K2SO4 [Pnma] by r2SCAN => computed Eg^dir 6.30 eV